Simulation summary

gaseous Co(vtms)(CO)2(NO), name: dicarbonyl(nitrosyl)(vinyltrimethylsilane)cobalt by G0W0@ωB97X-D3(BJ)//ωB97X-D3(BJ) (remark: not checked against measurements; spin-contaminated) => BE of occupied level 31 (levels counted from the highest, degeneracies grouped) 16.4 eV, BE of occupied level 32 (levels counted from the highest, degeneracies grouped) 16.5 eV, BE of occupied level 33 (levels counted from the highest, degeneracies grouped) 17.0 eV, BE of occupied level 34 (levels counted from the highest, degeneracies grouped) 19.1 eV, BE of occupied level 35 (levels counted from the highest, degeneracies grouped) 19.4 eV, BE of occupied level 36 (levels counted from the highest, degeneracies grouped) 20.5 eV